Simulation summary

r²SCAN+rVV10 run on amorphous Al2O3 with 7.2 OH/nm², reaction SiPh(OMe)3 → SiPh(OMe)2* + OMe* (with one of the surface's OH pulled off it and onto the Si, so that the unit has no bond to the surface; SiPh(OMe)3 = trimethoxy(phenyl)silane), 2.22 nm² cell (remark: a product has no bond to the surface, and might desorb; one patch of a glass that a learned potential made; the slab has a lower form) finished: d_Si-O (new bond, product state) = 1.64 Å, d_O-Al (new bond, product state) = 1.74 Å
r²SCAN+rVV10 run on amorphous HfO2 with 6.7 OH per nm², reaction SiMe2(C2H4CF3)(NMe2) → SiMe2(C2H4CF3)* + NMe2* (SiMe2(C2H4CF3)(NMe2) = (dimethylamino)dimethyl(3,3,3-trifluoropropyl)silane), 1.19 nm² cell (remark: one patch of a glass that a learned potential made; other bonds change too) finished: d_Si-O (new bond, product state) = 1.67 Å, d_N-Hf (new bond, product state) = 2.14 Å